{"compound": "hydrogen-terminated germanium (111) with one Ge-H bond per top-layer atom", "system": "etch step (*Ge)GeF3 + HCl(g) → *GeH + GeClF3(g) (HCl breaking the last Ge-Ge back bond; once the site has reacted with 2 HF), 1.25 nm² slab model", "method": "r2SCAN+rVV10", "remark": "may include the relief of strain in an etched pit", "ΔE_ZPE (separated reactants → separated products) [eV]": 0.04}
{"compound": "Si(110), with one H on each top Si atom", "system": "etch step (*Si)(*SiH)2SiH + Cl2(g) → (*SiH)2SiHCl + *SiCl (Cl2 breaking the Si-Si back bond), 1.25 nm² cell", "method": "r2SCAN+rVV10", "ZPE correction to ΔE_rxn (product relative to separated reactants) [eV]": 0.05}
{"compound": "amorphous SiO2 surface with an OH density of 4.1 nm⁻²", "system": "reaction O-H* + O-Ni(acac)* → (O)2Ni* + Hacac (later ligand exchange; following O-H* + Ni(acac)2 → O-Ni(acac)* + Hacac; the grafted Ni is bonded to one O, one OH and one Si of the surface), lateral cell area of 1.45 nm²", "method": "r2SCAN+rVV10", "remark": "a second program differs on some of this step's energies; a structure isn't fully relaxed; its electronic state is in doubt; one patch of a glass that a learned potential made", "zero-point energy correction to the reaction energy to the separated products [eV]": -0.04}
{"compound": "beta-ZrF4 (100)", "system": "ligand transfer F* + SiFCl3 → Cl* + SiF2Cl2, which hands Cl to a top Zr atom (originally bonded to 6 F), A = 1.54 nm² per surface cell", "method": "r2SCAN+rVV10", "remark": "the product has a lower form", "ZPVE correction to ΔE_rxn (separated products relative to separated reactants) [eV]": 0.02}
{"compound": "clean AlAs(001)-c(4×4)β surface", "system": "reaction AsH2C(CH3)3(g) → AsHC(CH3)3* + H* (dissociative adsorption) at the two atoms of one dimer (bare As and bare As), central member of a block of dimers, supercell area 1.28 nm²", "method": "r2SCAN+rVV10", "remark": "other bonds change too", "ZPE(product) − ZPE(separated reactants) [eV]": -0.01}
{"compound": "otherwise clean Si0.5Ge0.5(001)-2×1, strained to the lattice of Si (−2.0%)", "system": "reaction SiH2Cl* → SiH2* + Cl* (decomposition of an adsorbed fragment; the group's Cl moves to a surface Si atom that is three or more bonds from its site, and its Si atom bonds to a surface Si atom that is two bonds from its site) at the two atoms of one dimer (Si-SiH2Cl and Si-Cl), 2.36 nm² cell", "method": "r2SCAN+rVV10", "remark": "a state with two lone dangling bonds may have a lower, spin-polarized form; one random arrangement of the alloy; the reference surface relaxed to a lower form", "ZPE contribution to the reaction energy ΔE [eV]": 0.00}
{"compound": "Ni(111) with 4.8 Cl/nm² on the terrace", "system": "etch step *NiCl + *Cl → NiCl2(g) (the Ni is an adatom, and takes Cl from the terrace), A = 0.83 nm² per surface cell", "method": "r2SCAN+rVV10", "remark": "another form of the site takes a further ligand with no barrier; the open-shell product is less sure", "zero-point correction to the reaction energy to the separated products [eV]": -0.03}
{"compound": "hydroxylated α-Al2O3(0001) surface with 15.3 nm⁻² of bridging OH", "system": "reaction O-H* + O-W(NtBu)2(NMe2)* → (O)2W(NtBu)2* + HNMe2 (later ligand exchange; following O-H* + W(NtBu)2(NMe2)2 → O-W(NtBu)2(NMe2)* + HNMe2; the grafted W is bonded to one O and two OH of the surface), lateral cell size 1.37 nm²", "method": "r2SCAN+rVV10", "remark": "other bonds change too", "zero-point correction to the reaction energy to the separated products [eV]": 0.01}
{"compound": "β-Si3N4(0001) without adsorbates", "system": "reaction SiCl3* → SiCl2* + Cl* (further dissociation; following Si2Cl6 → SiCl3* + SiCl3*; the grafted Si is bonded to one N of the surface; SiCl3 = trichlorosilyl), lateral cell area of 1.50 nm²", "method": "r2SCAN+rVV10", "remark": "other bonds change too; the starting surface has a lower form", "ZPE contribution to the reaction energy ΔE [eV]": 0.00}
{"compound": "clean AlN(10-10) surface", "system": "reaction Zn(C2H5)2(g) → ZnC2H5* + C2H5* (dissociative adsorption; ZnC2H5 goes to the N atom and C2H5 to the Al atom) at two bonded surface atoms (bare Al and bare N), lateral cell size 1.23 nm²", "method": "r2SCAN+rVV10", "ZPVE correction to the reaction energy from separated reactants to the product [eV]": 0.01}
{"compound": "HfO2(-111) (monoclinic, fluorinated surface, 18.3 F/nm²)", "system": "ligand transfer F* + B(OCH3)3 → OCH3* + BF(OCH3)2, which hands OCH3 to a top Hf atom (originally bonded to 5 F and 3 O), A = 1.31 nm² per surface cell", "method": "r2SCAN+rVV10", "remark": "other bonds change too; the product has a lower form; the starting site has a lower form; the surface is metastable, as it has a lower form", "ZPVE correction to ΔE_rxn (separated products relative to separated reactants) [eV]": -0.01}
{"compound": "amorphous SiBCN with 8% H (modelled as Si28B24N54C8H10)", "system": "reaction Si-C + CH3OH → Si-OCH3 + H-C of one molecule with one Si-C bond, at one 1.9 Å bond picked as typical, with the attacked Si bonded to 3 N and 1 C, and the leaving C to 2 B and 2 Si at angles of 99°, 107° and 119° to the bond", "method": "r2SCAN+rVV10", "remark": "the glass is a bond-switching model; this glass's gap and easiest reactions may be those of defects", "ZPVE contribution to the reaction energy ΔE_r (w.r.t. the gas-phase reactant and guest-free glass) [eV]": 0.16}
{"compound": "amorphous SnO2", "system": "reaction Sn-O + HCl → Sn-Cl + H-O of one molecule with one Sn-O bond, at one 2.05 Å bond picked as typical, with the attacked Sn bonded to 6 O, and the leaving O to 3 Sn at angles of 102° and 130° to the bond", "method": "r2SCAN+rVV10", "remark": "a learned potential made the glass; other bonds change too; the molecule falls apart with no barrier; includes a lasting rearrangement of the glass", "ZPVE contribution to the reaction energy ΔE_r (w.r.t. the gas-phase reactant and guest-free glass) [eV]": 0.17}
{"compound": "hydroxylated wurtzite ZnO(10-10), with 3.0 terminal OH, 3.0 bridging OH and 3.0 H2O per nm²", "system": "etch step *Zn + *OH + HBr(g) → *Zn-Br + H2O(g) (HBr turning OH into H2O), 1.34 nm² slab model", "method": "r2SCAN+rVV10", "ΔE_ZPE (separated reactants → separated products) [eV]": 0.06}
{"compound": "a-La2Hf2O7", "system": "reaction La-O + NH3 → La-NH2 + H-O of one molecule with one La-O bond, one typical site: 2.57 Å bond, attacked La with 6 O neighbors, leaving O with 4 La neighbors, angles to the bond 97°, 98° and 146°", "method": "r2SCAN+rVV10", "remark": "a learned potential made the glass; other bonds change too; the attacked bond doesn't fully break", "ZPVE contribution to the reaction energy ΔE_r (w.r.t. the gas-phase reactant and guest-free glass) [eV]": 0.08}
{"compound": "H-terminated diamond(111) with one H per top C atom", "system": "etch step (*C)3CH + F(g) → (*C)3C• + HF(g) (F• taking H), A = 0.88 nm² per surface cell", "method": "r2SCAN+rVV10", "ZPVE correction to ΔE_rxn (separated products relative to separated reactants) [eV]": -0.09}